ωB97X-D3(BJ) gives the reactant complex of the gas-phase oxidative addition Rh(acac) + HF → RhH(acac)F (triplet; acac: acetylacetonate) a total Hirshfeld charge on the first reactant's atoms of 0.05 e and a net spin population on the first reactant's atoms of 1.99.